Calculated properties

CoPd₂Ni in No. 25, (110) face, film 4.3 angstroms in thickness by PBEsol -> mean distance to the nearest neighbour 2.439 Å, distance between the film's outermost nuclei 2.227 Å, shortest distance between two atoms 2.350 Å
NbAs₂ (niobium diarsenide) in No. 12, (110) face, film 9.3 angstroms in thickness by LDA -> mean distance to the nearest neighbour 2.571 Å, distance between the film's outermost nuclei 8.342 Å, shortest distance between two atoms 2.421 Å
Nowotny–Juza lithium zinc nitride, (110) face, film 10.3 angstroms in thickness by PBEsol -> mean distance to the nearest neighbour 2.046 Å, distance between the film's outermost nuclei 9.348 Å, shortest distance between two atoms 1.981 Å
rocksalt lead sulfide, (001) face, film 12.1 angstroms in thickness by PBE -> mean distance to the nearest neighbour 2.745 Å, distance between the film's outermost nuclei 8.946 Å, shortest distance between two atoms 2.739 Å
AgAsO2 in C2, (001) surface, 12.6 Å film by PBEsol -> mean distance to the nearest neighbour 1.899 Å, distance between the film's outermost nuclei 10.23 Å, shortest distance between two atoms 1.716 Å
zincblende indium nitride, (110) face, film 5.3 angstroms in thickness by PBE -> mean distance to the nearest neighbour 2.115 Å, distance between the film's outermost nuclei 3.689 Å, shortest distance between two atoms 2.086 Å
1T-platinum ditelluride, (11-20) face, film 10.1 angstroms in thickness by LDA -> mean distance to the nearest neighbour 2.581 Å, distance between the film's outermost nuclei 7.883 Å, shortest distance between two atoms 2.562 Å
BP (boron phosphide) in No. 194, isolated sheet, 3-layer-thick film by rev-vdW-DF2 -> mean distance to the nearest neighbour 1.855 Å, height between the outermost atoms 7.198 Å, mean spacing of the layers 3.598 Å
GeSi₃H, isolated sheet, outermost H replaced by F by PBEsol -> mean distance to the nearest neighbour 2.089 Å, height between the outermost atoms 13.78 Å, distance from a replaced site to the nearest atom of the rest of the film 1.620 Å
ordered MgS₀.₇₅Te₀.₂₅ in No. 156, (11-20) face, film 10.4 angstroms in thickness by PBEsol -> mean distance to the nearest neighbour 2.443 Å, distance between the film's outermost nuclei 9.605 Å, shortest distance between two atoms 2.344 Å
ordered W₀.₅Mo₀.₅C in No. 44, (100) face, film 7.3 angstroms in thickness by PBE -> mean distance to the nearest neighbour 2.120 Å, distance between the film's outermost nuclei 5.655 Å, shortest distance between two atoms 2.037 Å
bcc molybdenum, (001) face, film 9.5 angstroms in thickness by PBE -> mean distance to the nearest neighbour 2.650 Å, distance between the film's outermost nuclei 7.583 Å, shortest distance between two atoms 2.624 Å
ordered MgS₀.₂₅Se₀.₇₅ in No. 160, (11-20) face, film 10.3 angstroms in thickness by LDA -> mean distance to the nearest neighbour 2.460 Å, distance between the film's outermost nuclei 8.647 Å, shortest distance between two atoms 2.340 Å
PtNiSn₂ in No. 58, (010) face, film 14.2 angstroms in thickness by PBE -> mean distance to the nearest neighbour 2.634 Å, distance between the film's outermost nuclei 12.51 Å, shortest distance between two atoms 2.613 Å
NaMoO₂ in No. 166, (11-20) face, film 7.1 angstroms in thickness by r2SCAN -> mean distance to the nearest neighbour 2.104 Å, distance between the film's outermost nuclei 6.338 Å, shortest distance between two atoms 1.984 Å
RhNiAs in No. 129, (100) face, film 8.9 angstroms in thickness by PBEsol -> mean distance to the nearest neighbour 2.348 Å, distance between the film's outermost nuclei 7.199 Å, shortest distance between two atoms 2.315 Å